Computed values

Within HSE, a manganese substitutional on gallium paired with interstitial hydrogen ($\mathrm{Mn_{Ga}}$–$\mathrm{H_{i}}$) in wurtzite GaN (space group P6$_{3}$mc) (charge +1, spin 2, about Cs symmetry, nucleus: Ga with 4 N at 1.94 to 1.97 Å, 3.34 Å from the atom with the most spin, mean of 2 alike) (remark: the isotropic part lacks core polarization) is found to have a principal value of A(⁶⁹Ga) closest to zero of 19.9 MHz, an intermediate-magnitude principal value of the ⁶⁹Ga hyperfine tensor of 20.0 MHz and a largest-magnitude principal value of the ⁶⁹Ga hyperfine tensor of 23.5 MHz.
the reaction Al(MeCp)I* → Al(MeCp)* + I* on Al-terminated D023-ZrAl3(110) was studied in rev-vdW-DF2 (remark: this method missed its lab check; no saddle was found on the path), where its E$_{a}$ along the proposed path (from the adsorbed reactant) equals 0.00 eV.
Within r²SCAN with half a core hole, the mean spectrum of 8 random O atoms in a-InGaZnO$_{4}$ (cooling rate 270 K/ps) (defect-free, melt-quenched sample 7, broadened by 1 eV, energy scale aligned to the experimental peak of ZnO) (remark: such values missed their lab check; a learned potential made the glass) is found to have an E$_{onset}$ (O K-edge, σ = 0.25 Mb) of 531.93 eV, a spectral centroid E$_{c}$ of the oxygen K-edge absorption in the range 528 to 548 eV of 538.96 eV, an O K-edge NEXAFS peak position (1st of 2) of 535.0 eV and an O K-edge photoabsorption peak location (no. 2 of 2) of 537.4 eV.
An O atom (bonded to 3 In and 1 Zn; 3.93 Å from the defect) at interstitial H (charge -1; as a hydroxyl; nearest metals Zn at 2.4 Å, In at 2.6 Å, In at 2.6 Å, In at 2.7 Å and In at 2.9 Å) in a-In-Zn-O (cation ratio In:Zn = 5:1) was studied in LAK on r²SCAN geometries (remark: such values missed their lab check; a learned potential made the glass; metals trap two of the electrons, and in HSE06 such forms are almost never as stable as charge +1; includes a lasting rearrangement of the glass), where its electric quadrupole coupling constant C_Q of the O-17 nucleus equals -2.14 MHz.